Calculated properties

α-cristobalite SiO$_{2}$(101) surface with 4.9 F atoms per nm², O atom (bonded to O and Si of the surface) of adsorbed atomic O, θ = 0.61 nm⁻² by r²SCAN ΔSCF on r²SCAN+rVV10 geometries (remark: not checked against measurements; a bond of the surface opens; less sure, as electrons probably drifted into a level that the hole pulls down) → core-level O 1s binding-energy shift (relative to O bonded to 2 H in gaseous H2O) 0.24 eV, final-state (screening) part of the O 1s shift (relative to O bonded to 2 H in gaseous H2O) -2.83 eV
Si-doped monoclinic ZrO$_{2}$ (P21/c) with 6.25% of cation sites substituted, epitaxially strained to the (001) plane of the polar phase at 0% biaxial strain, in its own lowest-energy orientation, single Zr$_{30}$Si$_{2}$O$_{64}$ SQS by r2SCAN (remark: not checked against measurements) → shortest edge of the pseudocubic cell 5.060 Å, middle edge of the pseudocubic cell 5.328 Å, longest edge of the pseudocubic cell 5.387 Å
isolated Ta atom on defective free-standing ML GaS (one V_S, upper face) by rev-vdW-DF2 on r²SCAN+rVV10 geometries (remark: the same calculation in r2SCAN+rVV10 missed its lab check) → binding energy (at its deepest site, against the free atom, positive if bound) 6.19 eV, energy relative to an adatom on the pristine sheet (at its deepest site) -3.00 eV
non-crystalline InGaZnO$_{4}$ formed by cooling at 270 kelvin per picosecond, Ga atom (bonded to 4 O; 3.72 Å from the defect) at an O vacancy holding two H (charge 0; as two H on metals; the missing O was bonded to 2 In, 1 Ga and 1 Zn; nearest metals Ga at 1.8 Å, In at 2.2 Å, In at 2.3 Å, Zn at 2.3 Å and In at 3.6 Å) by LAK on r²SCAN geometries (remark: such values missed their lab check; a learned potential made the glass) → quadrupole coupling C_Q of ⁷¹Ga 11.8 MHz
the reaction cyclo[CCH2CH2CH(O)CHCH2CH2CH]* → cyclo[CCH(O)CH2CH2CCHCH2CH2]* + H* on Rh(211) by r²SCAN+rVV10//rev-vdW-DF2 (remark: the same calculation in rev-vdW-DF2 missed its lab check; the slab's lower magnetic state isn't used) → activation barrier from the adsorbed reactant 0.20 eV
elementary step SiHN(CH$_{3}$)$_{2}$* + * → SiN(CH$_{3}$)$_{2}$* + H* on Mo(321) by harmonic transition-state theory on optB88-vdW//rev-vdW-DF2 (remark: the same calculation in rev-vdW-DF2 missed its lab check on barriers) → log10 of the forward rate constant in s⁻¹ (200 °C) 12.8, log10 of the forward rate constant in s⁻¹ (300 °C) 12.9, log10 of the forward rate constant in s⁻¹ (400 °C) 13.0, log10 of the backward rate constant in s⁻¹ (300 °C, per site at unit coverages) 7.3
amorphous Si$_{3}$N$_{4}$ with surface densities of 4.3 NH$_{2}$ and 4.3 NH per nm², full inhibitor layer of chlorotrimethylsilane (bound by SiMe3Cl + H* → SiC3H9* + HCl), surface cell area 1.16 nm², 2.6 molecules nm⁻² by r²SCAN+rVV10 (remark: this method missed its lab check on layers' densities and losses; one patch of a glass that a learned potential made; the full layer is unfavourable at 200 °C and 100 Pa; the slab has a lower form; this layer may not form) → mean reaction energy per molecule 0.31 eV, reaction energy of putting back the most weakly held molecule 0.61 eV
zinc-blende Si$_{0.5}$Ge$_{0.5}$, vacancy–fluorine complex ($\mathrm{v_{Ge}}$–$\mathrm{F_{i}}$), an ordered alloy, charge -2, spin 1/2, about Cs symmetry, nucleus: Si with 1 F at 1.62 Å and 3 Si at 2.33 to 2.34 Å, part of the defect, 4.12 Å from the atom with the most spin by HSE06 (remark: the isotropic part lacks core polarization) → principal ²⁹Si hyperfine value (smallest in size) -0.18 MHz, principal ²⁹Si hyperfine value (middle in size) 0.29 MHz, principal ²⁹Si hyperfine value (largest in size) -1.24 MHz
an adlayer of CH2CHCH2 on Ir(211), 1.09 nm² cell by optB88-vdW//rev-vdW-DF2 → mean formation energy per adsorbate (0.9 per nm², against CH4(g) and H2(g)) 0.83 eV, mean formation energy per adsorbate (1.8 per nm², against CH4(g) and H2(g)) 0.88 eV, mean formation energy per adsorbate (2.7 per nm², against CH4(g) and H2(g)) 0.98 eV, mean formation energy per adsorbate (3.7 per nm², against CH4(g) and H2(g)) 1.30 eV, mean formation energy per adsorbate (4.6 per nm², against CH4(g) and H2(g)) 1.69 eV, mean formation energy per adsorbate (5.5 per nm², against CH4(g) and H2(g)) 2.00 eV
hydroxylated monoclinic HfO$_{2}$ ($\bar{1}$11) facet with 2.3 terminal OH and 2.3 μ-OH groups per nm², C atom (bonded to H and 2 C; one of 2 alike) of intact adsorbed pyrrole, θ = 0.76 nm⁻² by HSE06 ΔSCF on r²SCAN+rVV10 geometries (remark: its lab check passed, but had no case like this) → core-level C 1s binding energy (from the vacuum level of the adsorbate-free surface, calibrated to one measured line) 289.40 eV
bare TiN(100), reaction tBuCOOH → O2CtBu* + H* (by O-H scission, with the H going to the surface's N; tBuCOOH = pivalic acid), 1.16 nm² cell, gas at 10 Pa by transition-state theory on optB88-vdW//r²SCAN+rVV10 (remark: r2SCAN+rVV10 missed its lab check on sticking probabilities; no saddle was found; the product can fall back, so it assumes a further step that takes 1 s) → log10 of the net rate per site in s⁻¹, ignoring competing reactions (150 °C) 4.4, log10 of the net rate per site in s⁻¹, ignoring competing reactions (250 °C) 3.6, log10 of the net rate per site in s⁻¹, ignoring competing reactions (350 °C) 0.9, log10 of the net rate per site in s⁻¹, ignoring competing reactions (450 °C) -1.1
gas-phase dissociative ionization e⁻ + InMe3(SMe2) → InMe2(SMe2)⁺ + CH3 + 2 e⁻ by B2GP-PLYP-D3(BJ)//ωB97X-D3(BJ) (remark: not checked against measurements) → thermochemical threshold energy at 0 K 7.73 eV
adsorbed acetylacetonate decomposing to CH$_{3}$CCHC(CH$_{3}$)O* + O* on an Al/Sc-terminated Al$_{3}$Sc(111) slab, acac: acetylacetonate by RPBE//rev-vdW-DF2 → activation barrier from the adsorbed reactant 0.64 eV
hydrogenated amorphous silicon carbide (a-SiC:H, 42 at.% H, Si$_{40}$C$_{44}$H$_{60}$ cell), reaction Si-Si + HF → Si-F + H-Si of one molecule with one Si-Si bond, single site chosen for a low-energy TS: bond length 2.4 Å, Si under attack bound to 3 C and 1 Si, departing Si bound to 3 C and 1 Si with angles of 96°, 101° and 118° to that bond by transition-state theory on r²SCAN+rVV10 (remark: not checked against measurements; the glass is a bond-switching model; other bonds change too; no tunnelling or back reaction) → log10 of the prefactor in s⁻¹ (including the zero-point term, 900 °C) 12.3
the gas-phase dissociative ionization e⁻ + SiH(SH) → Si(SH) + H⁺ + 2 e⁻ by r²SCAN-D4//ωB97X-D3(BJ) (remark: not checked against measurements) → thermochemical threshold energy at 0 K 16.65 eV
dinickel silicide (Ni$_{2}$Si) in Pnma, (111) facet, outer planes as cut: Ni/Ni/Si/Si at depths of 0.0/0.2/0.7/0.9 Å, axes: 5.0 × 3.7 × 7.0 Å by optB88-vdW//rev-vdW-DF2 (remark: not checked against measurements) → work function 4.93 eV; vs observed: Ni2Si (Pnma): work function = 4.94 eV